DFT-r2SCAN predicts that CsRbBi2O4 (space group C2) has an electric field gradient (EFG) V_zz at cesium nuclei of -9.78 ×10²¹ V/m², an electric field gradient asymmetry η at the cesium nucleus of 0.97, a Cs NQCC (absolute value) of 0.811 MHz, a highest Cs NQR frequency of 0.156 MHz, an electric field gradient (EFG) V_zz at rubidium nuclei of -5.46 ×10²¹ V/m² and an electric field gradient asymmetry η at the rubidium nucleus of 0.61.
DFT-r2SCAN gives Sc6Ru5Ag (space group Immm) an electric field gradient (EFG) V_zz at silver nuclei of 2.63 ×10²¹ V/m² and an electric field gradient asymmetry η at the silver nucleus of 0.31.
DFT-r2SCAN gives YCo2P2 (space group P4/nmm) an electric field gradient (EFG) V_zz at yttrium nuclei of -0.14 ×10²¹ V/m² and an electric field gradient asymmetry η at the yttrium nucleus of 0.00.
DFT-r2SCAN gives Ag2Zn(CO3)2 (space group C2/m) an electric field gradient (EFG) V_zz at silver nuclei of 5.67 ×10²¹ V/m², an electric field gradient asymmetry η at the silver nucleus of 0.05, an electric field gradient (EFG) V_zz at zinc nuclei of 3.46 ×10²¹ V/m², an electric field gradient asymmetry η at the zinc nucleus of 0.03, a Zn NQCC (absolute value) of 10.2 MHz and a highest Zn NQR frequency of 3.06 MHz.
DFT-r2SCAN predicts that V2CuAl (space group I4/mmm) has an electric field gradient (EFG) V_zz at vanadium nuclei of -0.45 ×10²¹ V/m², an electric field gradient asymmetry η at the vanadium nucleus of 0.00, a V NQCC (absolute value) of 0.563 MHz, a highest V NQR frequency of 0.121 MHz, an electric field gradient (EFG) V_zz at copper nuclei of -5.06 ×10²¹ V/m² and an electric field gradient asymmetry η at the copper nucleus of 0.00.
r²SCAN+rVV10 gives FrTaSiS5 (space group P-1) an electric field gradient (EFG) V_zz at francium nuclei of -7.66 ×10²¹ V/m², an electric field gradient asymmetry η at the francium nucleus of 0.74, an electric field gradient (EFG) V_zz at tantalum nuclei of 10.0 ×10²¹ V/m², an electric field gradient asymmetry η at the tantalum nucleus of 0.41, a Ta NQCC (absolute value) of 768 MHz and a highest Ta NQR frequency of 162 MHz.
DFT-r2SCAN gives copper(II) aluminate spinel an electric field gradient (EFG) V_zz at copper nuclei of 27.7 ×10²¹ V/m², an electric field gradient asymmetry η at the copper nucleus of 0.00, a Cu NQCC (absolute value) of 148 MHz, a highest Cu NQR frequency of 73.8 MHz, an electric field gradient (EFG) V_zz at aluminum nuclei of 1.22 ×10²¹ V/m² and an electric field gradient asymmetry η at the aluminum nucleus of 0.92.
DFT-r2SCAN predicts that Ba2Ir2Sn2B (space group C2/m) has an electric field gradient (EFG) V_zz at boron nuclei of -2.74 ×10²¹ V/m², an electric field gradient asymmetry η at the boron nucleus of 0.09, a B NQCC (absolute value) of 2.69 MHz and a highest B NQR frequency of 1.35 MHz.
DFT-r2SCAN predicts that YGeS (space group I4/mmm) has an electric field gradient (EFG) V_zz at yttrium nuclei of 2.59 ×10²¹ V/m², an electric field gradient asymmetry η at the yttrium nucleus of 0.00, an electric field gradient (EFG) V_zz at germanium nuclei of -14.2 ×10²¹ V/m², an electric field gradient asymmetry η at the germanium nucleus of 0.32, a Ge NQCC (absolute value) of 67.4 MHz and a highest Ge NQR frequency of 11.1 MHz.
DFT-r2SCAN predicts that BaCu9Si4 (space group I4/mcm) has an electric field gradient (EFG) V_zz at barium nuclei of -1.88 ×10²¹ V/m², an electric field gradient asymmetry η at the barium nucleus of 0.00, a Ba NQCC (absolute value) of 10.7 MHz, a highest Ba NQR frequency of 5.35 MHz, an electric field gradient (EFG) V_zz at silicon nuclei of 1.70 ×10²¹ V/m² and an electric field gradient asymmetry η at the silicon nucleus of 0.65.
DFT-r2SCAN predicts that FePt6Cu5 (space group Immm) has an electric field gradient (EFG) V_zz at iron nuclei of -2.25 ×10²¹ V/m² and an electric field gradient asymmetry η at the iron nucleus of 0.15.
DFT-r2SCAN predicts that Ti2Ir2Au (space group P4/mbm) has an electric field gradient (EFG) V_zz at titanium nuclei of 4.73 ×10²¹ V/m², an electric field gradient asymmetry η at the titanium nucleus of 0.47, a Ti NQCC (absolute value) of 28.2 MHz and a highest Ti NQR frequency of 5.91 MHz.
DFT-r2SCAN gives Ti2NbCu (space group P4/mmm) an electric field gradient (EFG) V_zz at titanium nuclei of 2.52 ×10²¹ V/m², an electric field gradient asymmetry η at the titanium nucleus of 0.00, a Ti NQCC (absolute value) of 15.0 MHz, a highest Ti NQR frequency of 3.22 MHz, an electric field gradient (EFG) V_zz at niobium nuclei of 6.04 ×10²¹ V/m² and an electric field gradient asymmetry η at the niobium nucleus of 0.00.
DFT-r2SCAN gives BiAl2S4 (space group P4/nnc) an electric field gradient (EFG) V_zz at bismuth nuclei of -107 ×10²¹ V/m², an electric field gradient asymmetry η at the bismuth nucleus of 0.00, a Bi NQCC (absolute value) of 1095 MHz, a highest Bi NQR frequency of 182 MHz, an electric field gradient (EFG) V_zz at sulfur nuclei of -3.96 ×10²¹ V/m² and an electric field gradient asymmetry η at the sulfur nucleus of 0.29.
r²SCAN+U gives Ni5Ti(PO4)6 (space group R3) an electric field gradient (EFG) V_zz at titanium nuclei of 0.09 ×10²¹ V/m², an electric field gradient asymmetry η at the titanium nucleus of 0.00, a Ti NQCC (absolute value) of 0.553 MHz and a highest Ti NQR frequency of 0.119 MHz.
r²SCAN+U predicts that V(PO4)F (space group P-1) has an electric field gradient (EFG) V_zz at phosphorus nuclei of 1.48 ×10²¹ V/m², an electric field gradient asymmetry η at the phosphorus nucleus of 0.62, an electric field gradient (EFG) V_zz at fluorine nuclei of -4.03 ×10²¹ V/m² and an electric field gradient asymmetry η at the fluorine nucleus of 0.48.
DFT-r2SCAN gives Sc5Ni4In (space group P4/mmm) an electric field gradient (EFG) V_zz at indium nuclei of -10.1 ×10²¹ V/m², an electric field gradient asymmetry η at the indium nucleus of 0.00, an In NQCC (absolute value) of 189 MHz and a highest In NQR frequency of 31.5 MHz.
r²SCAN+rVV10 predicts that Zn2Sn2Sb3As (space group C2) has an electric field gradient (EFG) V_zz at zinc nuclei of -1.18 ×10²¹ V/m², an electric field gradient asymmetry η at the zinc nucleus of 0.32, a Zn NQCC (absolute value) of 3.47 MHz, a highest Zn NQR frequency of 1.02 MHz, an electric field gradient (EFG) V_zz at tin nuclei of -2.17 ×10²¹ V/m² and an electric field gradient asymmetry η at the tin nucleus of 0.93.
DFT-r2SCAN gives Ca3AgIn3Sn2 (space group P-62m) an electric field gradient (EFG) V_zz at calcium nuclei of -0.91 ×10²¹ V/m², an electric field gradient asymmetry η at the calcium nucleus of 0.52, a Ca NQCC (absolute value) of 0.894 MHz, a highest Ca NQR frequency of 0.186 MHz, an electric field gradient (EFG) V_zz at silver nuclei of -1.75 ×10²¹ V/m² and an electric field gradient asymmetry η at the silver nucleus of 0.00.
DFT-r2SCAN predicts that SrFe2Si2 (space group Fddd) has an electric field gradient (EFG) V_zz at strontium nuclei of 5.40 ×10²¹ V/m², an electric field gradient asymmetry η at the strontium nucleus of 0.08, a Sr NQCC (absolute value) of 39.8 MHz, a highest Sr NQR frequency of 6.64 MHz, an electric field gradient (EFG) V_zz at iron nuclei of 6.45 ×10²¹ V/m² and an electric field gradient asymmetry η at the iron nucleus of 0.35.
DFT-r2SCAN predicts that La3Mg4Rh4 (space group Immm) has an electric field gradient (EFG) V_zz at magnesium nuclei of -0.63 ×10²¹ V/m², an electric field gradient asymmetry η at the magnesium nucleus of 0.33, a Mg NQCC (absolute value) of 3.04 MHz and a highest Mg NQR frequency of 0.892 MHz.
DFT-r2SCAN predicts that Na2GeP2 (space group Ibam) has an electric field gradient (EFG) V_zz at sodium nuclei of -1.46 ×10²¹ V/m², an electric field gradient asymmetry η at the sodium nucleus of 0.99, a Na NQCC (absolute value) of 3.66 MHz, a highest Na NQR frequency of 2.11 MHz, an electric field gradient (EFG) V_zz at germanium nuclei of -1.46 ×10²¹ V/m² and an electric field gradient asymmetry η at the germanium nucleus of 0.93.
r²SCAN+rVV10 predicts that KTlB2Cl8 (space group R-3) has an electric field gradient (EFG) V_zz at boron nuclei of -0.166 ×10²¹ V/m², an electric field gradient asymmetry η at the boron nucleus of 0.00, a B NQCC (absolute value) of 0.163 MHz and a highest B NQR frequency of 0.082 MHz.
r²SCAN+rVV10 gives TlCaTeBr (space group R3m) an electric field gradient (EFG) V_zz at tellurium nuclei of 5.09 ×10²¹ V/m², an electric field gradient asymmetry η at the tellurium nucleus of 0.00, an electric field gradient (EFG) V_zz at bromine nuclei of -3.23 ×10²¹ V/m², an electric field gradient asymmetry η at the bromine nucleus of 0.00, a Br NQCC (absolute value) of 24.1 MHz and a highest Br NQR frequency of 12.1 MHz.